CaCoRh2O5 (space group Cmcm) by r2SCAN+U => formation energy -1.57 eV per atom
MgAuInS3 (space group R3m) by HSEsol => magnetization M 0.00 μ_B/atom
Zn2AsN3 (space group Cmc2_1) by DFT-HSE06 => calculated band gap E_g 3.03 eV
kesterite Ag2CdSnSe4 by DFT-r2SCAN => calculated band gap E_g 0.33 eV
BeAl4 (space group I4/m), spin-orbit: if heavy by phonons alone in r2SCAN, at 300 K => intrinsic (phonon-limited) resistivity ρ at 300 K 3.55 μΩ·cm, conduction-electron mean free path at 300 K calculated with r2SCAN plus any correction for spin-orbit interaction 16.0 nm
(BF3)(SOClF)(CF4)2 (010) (space group P1) by r2SCAN+D4 => surface formation energy 0.06 J/m^2
monoclinic ZnAs2, temperature: 900, bands: hse06, carriers: electrons, doping: 19 by strained cells' stresses (r2SCAN) => longitudinal modulus used as AMSET input 107 GPa
cinnabar-type CdTe by HSE06+D3 => magnetization M 0.00 μ_B/atom
LiAu4 (space group I4/m) by DFT-PBEsol => shear modulus G 35 GPa, E 96 GPa
Sr2AuSi3 (space group P6/mmm) by DFT-r2SCAN => incompressibility 70 GPa
NaCa2ScO4 (space group Cmmm) by DFT-r2SCAN => incompressibility 119 GPa
Tl3Al5As8 (space group P-4) by r2SCAN+rVV10 => magnetization M 0.00 μ_B/atom
Rb2HgGe (space group Cmcm), temperature: 300 by Boltzmann equation in r2SCAN => r²SCAN-calculated mean κ_ph at 300 K 0.59 W/(m K), lowest directional κ_L at 300 K (r2SCAN, phonon BTE) 0.48 W/(m K), highest-to-lowest directional ratio of lattice thermal conductivity κ_l at 300 K obtained by solving the BTE with r2SCAN force constants 1.41, mean relative spectral width of the phonon modes at 300 K from Boltzmann transport theory at the r²SCAN level 4.50 %, off-diagonal fraction κ_OD/κ_L at 300 K (BTE, r2SCAN) 16.00 %
Al2B (space group P-3m1), spin-orbit: if heavy by r2SCAN with the coupling to phonons => linear specific heat coefficient γ_el (r2SCAN, incl. any SOC correction) 2.60 mJ/(mol K²)
VS (space group Pmmn) by DFT-HSE06 => calculated min. direct gap 2.42 eV
PdGeO4 (space group P2/m) by r2SCAN, quasi-harmonic to first order => r2SCAN-calculated average linear thermal expansivity at T = 300 K 6.3 ppm/°C, mean linear CTE (300–1000 K, r2SCAN) 8.1 ppm/°C, Grüneisen γ (300 K, r²SCAN) 1.41, isochoric temperature derivative of pressure at 300 K from r2SCAN 4.10 MPa/K
TiWO4 (space group P2_1/c) by r2SCAN+rVV10 => shear modulus G 108 GPa, E 278 GPa
W4Al3B4 (space group Immm) by DFT-PBEsol => density 11.52 g/cc, signed distance to the hull of all other phases (positive above) 19 meV per atom, DOS at the Fermi level 0.24 per eV per atom
Ba2PdV2O8 (space group C2/m) by the Bethe-Salpeter equation (on r2SCAN's bands) => E_b^BSE (lowest singlet exciton) 1.972 eV, first bright exciton energy above S_1 1273 meV, offset above S_1 of the lowest singlet exciton that is not optically dark 1273 meV, total oscillator strength of the first bright excitonic transition 0.29 per nm³, lowest bright exciton oscillator strength for optimally polarised light 0.9 per nm³, exciton singlet–triplet splitting 458.9 meV
MnPd3 (space group P6_3/mmc) by DFT-r2SCAN => incompressibility 161 GPa
CoAlO3 (space group R-3), temperature: 300 by r2SCAN+U+rVV10 => κ_L along c at 300 K (r2SCAN+U, phonon BTE) 46.17 W/(m K)
Er2W3O12 (space group Ia-3d) by PBE0 => optical permittivity ε_opt 2.68, frequency of the lowest Γ-point optical mode 22 cm⁻¹, highest zone-centre phonon wavenumber with the longitudinal-optical (LO) correction 1023 cm⁻¹
Nb6PtAl (100) (space group Pm-3) by DFT-r2SCAN => surface formation energy 2.38 J/m^2
Rb3MgTiBr9 (space group P6_322) by DFT-r2SCAN => density 3.83 g/cc, signed distance to the hull of all other phases (positive above) 15 meV per atom, cohesive energy per atom 3.21 eV per atom
Ba2Sr2AsPH2 (space group P21) by r2SCAN+rVV10 => incompressibility 34 GPa
Re4Al3 (space group I4/mmm) by r2SCAN, at 300 K with vibrations => r2SCAN volume at 300 K including vibrational effects 14.22 Å³ per atom
Tl3Sc3Te2Se4 (space group C2/m), temperature: 300 by Boltzmann equation in r2SCAN => mean relative spectral width of the phonon modes at 300 K from Boltzmann transport theory at the r²SCAN level 10.70 %
SnMo2O8 (space group P2_1/c) by DFT-HSE06 => calculated band gap E_g 2.90 eV
Al2TiO5 (space group P-1) by DFT-r2SCAN => density 4.05 g/cc, signed distance to the hull of all other phases (positive above) 16 meV per atom, cohesive energy per atom 6.56 eV per atom [lab value: Al2TiO5 (tialite, Cmcm): density = 3770 kg/m³]
Li4ON2 (space group P4/mmm) by DFT-r2SCAN => cell volume per atom 9.5 Å³ per atom
BaLaY3Si3O13 (space group P63), (0001) surface by DFT-r2SCAN => surface formation energy 0.73 J/m^2
La8Pt3Te5 (space group R-3m) by DFT-r2SCAN => incompressibility 58 GPa